SevenNet-l3i5 (machine-learned potential) gives Cd7 S3 Se2 Te2 (No. 44) (under biaxial strain of +1% in the (010) plane) an energy relative to the unstrained structure of 1.256 meV atom⁻¹ and an average in-plane stress (tensile positive) of 0.674 GPa.

PET-OMat-S (machine-learned potential) gives Heusler TiCo₂Sn (No. 225) (ε_[110] = +1%, uniaxial) an energy relative to the unstrained structure of 1.023 meV atom⁻¹ and a uniaxial stress (+ tensile, − compressive) of 2.348 GPa.

PET-MAD-S 1.6 (machine-learned potential) gives Ag1 Li2 Sb1 (No. 63) (under biaxial strain of +0.8% in the (001) plane) an energy relative to the unstrained structure of 0.418 meV atom⁻¹ and an average in-plane stress (tensile positive) of 0.407 GPa.

MACE-MPA-0 (machine-learned potential) gives Cs2PdI6 (Fm-3m) (-1% uniaxial strain along [110]) an energy relative to the unstrained structure of 0.096 meV atom⁻¹ and a uniaxial stress (+ tensile, − compressive) of -0.070 GPa.

PBEsol gives C4 Ta1 Ti2 V1 (No. 12) (under biaxial strain of -3% in the (001) plane) (remark: doubtful) an energy relative to the unstrained structure of 41.09 meV atom⁻¹.

LDA predicts that Sn5GeSi4 (Imm2) (-3% biaxial strain in the (001) plane) has an energy relative to the unstrained structure of 17.11 meV atom⁻¹ and an average in-plane stress (tensile positive) of -3.499 GPa.

r2SCAN+rVV10 predicts that berndtite (SnS₂) (No. 164) (strained +5.4% in shear between [1-100] and [0001]) has an energy relative to the unstrained structure of 1.629 meV atom⁻¹ and a τ_shear of 0.382 GPa.

r2SCAN gives As1 In4 P2 Sb1 (No. 115) (under biaxial strain of +1.5% in the (001) plane) an energy relative to the unstrained structure of 3.108 meV atom⁻¹ and an average in-plane stress (tensile positive) of 1.153 GPa.

PET-OMat-S (machine-learned potential) predicts that beta-SbO2 (C2/c) (-0.8% uniaxial strain along [001]) has an energy relative to the unstrained structure of 0.266 meV atom⁻¹ and a uniaxial stress (+ tensile, − compressive) of -0.846 GPa.

PET-MAD-S 1.6 (machine-learned potential) gives a sheet of BiSbSeTe2 (+2% biaxial strain in its plane) an energy relative to the unstrained structure of 5.216 meV atom⁻¹ and a mean in-plane stress (σxx + σyy)/2 (negative in compression) of 1.265 N/m.

r2SCAN+rVV10 gives Bi1 Ge1 Sb3 Te7 (No. 156) (under biaxial strain of +1.5% in the (0001) plane) an energy relative to the unstrained structure of 3.311 meV atom⁻¹ and an average in-plane stress (tensile positive) of 1.096 GPa.

PET-OMat-S+D3(BJ) (machine-learned potential) predicts that Nb1 O5 V1 (No. 6) (under biaxial strain of +1.6% in the (001) plane) has an energy relative to the unstrained structure of 4.897 meV atom⁻¹ and an average in-plane stress (tensile positive) of 3.725 GPa.

r2SCAN+D3(BJ) gives S4 Ti1 Zr1 (No. 164) (under biaxial strain of +2.4% in the (0001) plane) an energy relative to the unstrained structure of 11.94 meV atom⁻¹ and an average in-plane stress (tensile positive) of 3.803 GPa.

SevenNet-l3i5 (machine-learned potential) predicts that Cu1 Ga1 In1 O4 (No. 160) (ε_[0001] = +2%, uniaxial) has an energy relative to the unstrained structure of 0.819 meV atom⁻¹ and a uniaxial stress (+ tensile, − compressive) of 1.075 GPa.

PET-OMAD-S+D3(BJ) (machine-learned potential) gives Ca1 O2 Sr1 (No. 187) (ε_[1-100] = +2%, uniaxial) an energy relative to the unstrained structure of 2.676 meV atom⁻¹ and a uniaxial stress (+ tensile, − compressive) of 2.973 GPa.

MACE-MPA-0 (machine-learned potential) predicts that Mo1 O6 W1 (No. 99) (under biaxial strain of -2% in the (001) plane) has an energy relative to the unstrained structure of 13.23 meV atom⁻¹ and an average in-plane stress (tensile positive) of -7.119 GPa.

PET-MAD-S 1.6 (machine-learned potential) gives N1 Ti1 (under biaxial strain of +1.6% in the (111) plane) an energy relative to the unstrained structure of 6.459 meV atom⁻¹ and an average in-plane stress (tensile positive) of 6.717 GPa.

PET-OMat-S (machine-learned potential) predicts that C2 Cr1 Mo1 (No. 194) (under biaxial strain of +1% in the (0001) plane) has an energy relative to the unstrained structure of 3.525 meV atom⁻¹ and an average in-plane stress (tensile positive) of 5.808 GPa.

SevenNet-l3i5 (machine-learned potential) predicts that O5 Ta1 V1 (No. 11) (strained +3.38% in shear between [010] and [001]) has an energy relative to the unstrained structure of 1.088 meV atom⁻¹ and a τ_shear of 0.777 GPa.

PET-OMAD-S (machine-learned potential) gives As2 Cd1 (No. 98) (under biaxial strain of +1% in the (001) plane) an energy relative to the unstrained structure of 0.772 meV atom⁻¹ and an average in-plane stress (tensile positive) of 0.503 GPa.

MS2 predicts that Al1 As1 Ga2 Sb2 (No. 44) (under biaxial strain of -3% in the (001) plane) has an energy relative to the unstrained structure of 17.74 meV atom⁻¹ and an average in-plane stress (tensile positive) of -3.802 GPa.

PBEsol gives 2H-SiC (ε_biax = +2% in the (11-20) plane, all other strains zero) an energy relative to the unstrained structure of 13.47 meV atom⁻¹ and an average in-plane stress (tensile positive) of 10.79 GPa.

GFN1-xTB (tight binding) predicts that Al4P3As (Amm2) (-1% biaxial strain in the (001) plane) has an energy relative to the unstrained structure of 1.341 meV atom⁻¹ and an average in-plane stress (tensile positive) of -1.015 GPa.

vdW-DF-cx gives Ge2 Ni1 (No. 64) (ε_biax = +2% in the (001) plane, all other strains zero) (remark: doubtful) an energy relative to the unstrained structure of 9.288 meV atom⁻¹.